According to rev-vdW-DF2, the band of the twist of GeH2 bonded to two Si (mixed with the wag of GeH2 bonded to two Si; 2 modes per cell) at the reacting site before the step H* + H* → H2(g) (with one atom from each of two neighbouring top atoms that aren't dimerised (GeH-H and GeH-H); each site atom also has an outer H) on H-passivated Si(001)-2×1 (simulation cell of 2.4 nm²) (remark: not checked against measurements) has a surface-normal component of the infrared intensity per cell of 0.0 km/mol. At the GGA-PBEsol level, the band of the C-H stretch of CH2 bonded to C and N (the higher in wavenumber of 2 such; one mode per cell) at the reacting site after the step O-H* + O-Hf(NEtMe)3* → (O)2Hf(NEtMe)2* + HNEtMe (earlier: Hf(NEtMe)4 binds at O-H and loses NEtMe as HNEtMe) on amorphous SiO2 with a surface OH density of 4.1 nm⁻² (simulation cell of 1.5 nm²) (remark: not checked against measurements; one small patch, and a learned potential made the glass; the product may have lower forms) shows a surface-normal component of the infrared intensity per cell of 0.5 km/mol.